DFT results

PtAsP in P2₁3 by r2SCAN+SOC (remark: The undoped crystal's own electrons and holes change the coefficient by 10 μV/K or more up to 10¹⁸ per cm³ at 900 K, and the second set's often at heavier doping and lower temperature too. Those values hang on the gap, and on giving electrons and holes the same relaxation time. r2SCAN usually makes a gap too narrow. HSE06 gives these bands a gap of 1.10 eV) -> Seebeck coefficient at zero doping and 600 K with 1/τ(E) ∝ DOS(E) -344 μV/K, Seebeck coefficient at zero doping and 900 K with 1/τ(E) ∝ DOS(E) -146 μV/K
CuGeIrS4 in Imma, electrons by HSE06+SOC -> largest ratio of power factor to scattering time at 300 K with a thermopower of at least 100 μV/K in magnitude 2.9 ×10¹⁰ W/(m K² s), largest ratio of power factor to scattering time at 600 K with a thermopower of at least 100 μV/K in magnitude 10 ×10¹⁰ W/(m K² s), largest ratio of power factor to scattering time at 900 K with a thermopower of at least 100 μV/K in magnitude 22 ×10¹⁰ W/(m K² s)
CaPdP2O7 in Imma, at 600 K by r2SCAN meta-GGA -> lattice thermal conductivity κ_L in the a direction 2.1 W m⁻¹ K⁻¹, lattice thermal conductivity along the b axis 1.8 W m⁻¹ K⁻¹, κ_ph ∥ c 2.2 W m⁻¹ K⁻¹
GdOs2CP in Cmcm by r2SCAN meta-GGA -> percent expansion of the a axis for 1% volume expansion 0.47, per cent change in b-axis length for a unit-cell volume change of 1 per cent 0.23, percent expansion of the c axis for 1% volume expansion 0.29